DFT results

| formula | system | functional | remark | result |
|---|---|---|---|---|
| fcc Rh symmetric tilt Σ5 (210)/[001] GB with Ti solute | area per solute atom of 0.81 nm² | RPBE | the same calculation in r2SCAN missed its lab check | segregation energy from a substitutional site in bulk Rh (negative if bound) (most stable site) -0.07 eV |
| Cl at the coincidence-lattice interface between Rh(111) and Si-terminated 3C-SiC(111) | substitutional solute on the Rh sublattice at 1.3 Å from the interfacial plane, 0.75 nm² per solute, 4:3 supercell matching, rotation 30°, in-plane strain in SiC of 0.7% and 0.7% | r2SCAN | not checked against measurements; an idealized interface, with no sites tried inside the SiC | segregation energy from a substitutional site in bulk Rh (negative if bound) -0.73 eV |